Computed values

| Formula | System | Method | Remark | Thermodynamic threshold energy at 0 K [eV] |
|---|---|---|---|---|
| electron-attachment-induced fragmentation of vapor-phase CFBrI₂ into CFBrI⁻ and neutral I | - | r2SCAN-D4//ωB97X-D3(BJ) | not checked against measurements | -0.73 |
| the gas-phase dissociative ionization e⁻ + Ta(O)H → TaH⁺ + O + 2 e⁻ | - | CCSD(T)//ωB97X-D3(BJ) | not checked against measurements; a large triples correction; a ground state's spin is unsure | 15.31 |
| gas-phase dissociative ionization e⁻ + SiH2(py) → SiH(py) + H⁺ + 2 e⁻ | py: pyridine | B2GP-PLYP-D3(BJ)//ωB97X-D3(BJ) | not checked against measurements | 16.65 |
| electron-attachment-induced fragmentation of vapor-phase CH₂FCN into CH₂CN⁻ and neutral F | parent molecule: fluoroacetonitrile | CCSD(T)//ωB97X-D3(BJ) | not checked against measurements | 2.67 |
| electron-attachment-induced fragmentation of vapor-phase WCl₄(OH) into WCl₃(OH)⁻ and neutral Cl | - | r2SCAN-D4//ωB97X-D3(BJ) | not checked against measurements | 1.48 |
| the gas-phase dissociative electron attachment e⁻ + WO(OMe)2 → WO(OMe) + OCH3⁻ | - | r2SCAN-D4//ωB97X-D3(BJ) | not checked against measurements | 3.29 |
| gas-phase electron-impact dissociative ionization TiO + e⁻ → Ti⁺ + O + 2e⁻ | - | PBE0-D3(BJ)//ωB97X-D3(BJ) | not checked against measurements | 13.34 |
| the gas-phase dissociative electron attachment e⁻ + IrFCl → IrCl + F⁻ | - | PBE0-D3(BJ)//ωB97X-D3(BJ) | not checked against measurements | 1.38 |
| gas-phase dissociative electron attachment e⁻ + MoCpF → MoCp + F⁻ | - | CCSD(T)//ωB97X-D3(BJ) | not checked against measurements; some of this molecule's thresholds have a large triples correction | 3.24 |
| gas-phase DEA pathway from CH₂FCH₂ to the fragment anion CH₂⁻ and its neutral counterpart CH₂F | parent molecule: 2-fluoroethyl radical | B2GP-PLYP-D3(BJ)//ωB97X-D3(BJ) | not checked against measurements | 3.67 |
| the gas-phase dissociative electron attachment e⁻ + OsS → Os⁻ + S | - | r2SCAN-D4//ωB97X-D3(BJ) | not checked against measurements; includes a large, rough spin-orbit shift | 3.14 |
| gas-phase dissociative electron attachment e⁻ + SnMe3Et → SnMe2Et⁻ + CH3 | - | PBE0-D3(BJ)//ωB97X-D3(BJ) | not checked against measurements | 1.39 |
| gas-phase dissociative ionization e⁻ + Mg(NMe2)(OH) → Mg(OH)⁺ + NMe2 + 2 e⁻ | - | ωB97M-V//ωB97X-D3(BJ) | not checked against measurements | 10.23 |
| formation of the OH⁺ fragment ion via e⁻ + Cd(OH) → Cd + OH⁺ + 2e⁻ in the gas phase | - | CCSD(T)//ωB97X-D3(BJ) | not checked against measurements | 14.24 |
| the gas-phase ion-pair formation e⁻ + SiEt → Si⁻ + C2H5⁺ + e⁻ | - | r2SCAN-D4//ωB97X-D3(BJ) | not checked against measurements | 9.38 |
| gas-phase ion-pair formation e⁻ + InH2(NHtBu) → InH(NHtBu)⁺ + H⁻ + e⁻ | - | B2GP-PLYP-D3(BJ)//ωB97X-D3(BJ) | not checked against measurements | 8.61 |
| gas-phase electron-impact dissociative ionization MoH₂Cl₄ + e⁻ → MoHCl₄⁺ (rearranged) + H + 2e⁻ | - | r2SCAN-D4//ωB97X-D3(BJ) | not checked against measurements; the neutral has a lower form | 9.81 |
| gas-phase reaction e + BiOF → BiF + O⁺ + 2e | - | ωB97M-V//ωB97X-D3(BJ) | not checked against measurements | 17.25 |
| gas-phase dissociative electron attachment e⁻ + dmp → (CH3)2NCH2CH2 + CH2⁻ | parent molecule: 3-dimethylaminopropyl radical | ωB97M-V//ωB97X-D3(BJ) | not checked against measurements | 3.57 |
| the gas-phase dissociative ionization e⁻ + SnCl4(OMe2) → SnCl4⁺ + Me2O + 2 e⁻ | - | ωB97M-V//ωB97X-D3(BJ) | not checked against measurements | 11.66 |
| gas-phase DI process e⁻ + GeH(OH)₃ → 2e⁻ + GeH(OH)₂⁺ + OH | - | B2GP-PLYP-D3(BJ)//ωB97X-D3(BJ) | not checked against measurements | 11.93 |
| polar dissociation of an isolated WF₃(OH) molecule to WF₂(OH)⁺ and F⁻ by electron impact | - | ωB97M-V//ωB97X-D3(BJ) | not checked against measurements; a ground state's spin is unsure; spin-contaminated | 9.81 |
| gas-phase EI fragmentation TaFCl₂ + e⁻ → [TaFCl]⁺ + Cl + 2e⁻ | - | B2GP-PLYP-D3(BJ)//ωB97X-D3(BJ) | not checked against measurements; a ground state's spin is unsure | 12.78 |
| dissociative electron attachment to gas-phase MoO₂HCl yielding Cl⁻ and MoO₂H | - | r2SCAN-D4//ωB97X-D3(BJ) | not checked against measurements | 1.02 |